Hf2PdAl3 [P63/mmc], neutral antisite Pd on the Al sublattice (Pd(Al)), 36-atom cell; HSEsol; electronic density of states near the Fermi level (within about 0.4 eV): 0.610 states/eV per atom
ZrPd6Zn [P4/mmm], neutral antisite Pd on the Zn sublattice (Pd(Zn)), 32-atom cell; r2SCAN-L; electronic density of states near the Fermi level (within about 0.4 eV): 0.660 states/eV per atom
Zr4InGe [P4/mcc], Cd substituting for In, 25% Cd; r2SCAN+D3(BJ)-ATM; electronic density of states near the Fermi level (within about 0.4 eV): 0.821 states/eV per atom
Hf4NiGe4 [C2/m], Zr substituting for Hf (14-fold site), 1 in 12; HISS; electronic density of states near the Fermi level (within about 0.4 eV): 0.338 states/eV per atom
RhZnSb [F-43m], neutral Rh vacancy (V(Rh)), 24-atom cell; r2SCAN meta-GGA; electronic density of states near the Fermi level (within about 0.4 eV): 0.523 states/eV per atom
Sc2Ni3Si [P63/mmc]; SOGGA11; electronic density of states near the Fermi level (within about 0.4 eV): 0.617 states/eV per atom
TiNbO4 [Pmma], neutral Nb vacancy, 24-atom cell; HSE06 hybrid DFT; electronic density of states near the Fermi level (within about 0.4 eV): 0.077 states/eV per atom; DOS spin polarization near EF: -100 %; net spin magnetization integrated over the cell: 1 μB; largest local magnetic moment (spin contribution): 0.423 μB
CaNi5 [P6/mmm], neutral Ca vacancy, 36-atom cell; r2SCAN meta-GGA; electronic density of states near the Fermi level (within about 0.4 eV): 1.041 states/eV per atom; DOS spin polarization near EF: -68.87 %; net spin magnetization integrated over the cell: 17.28 μB; largest local magnetic moment (spin contribution): 0.765 μB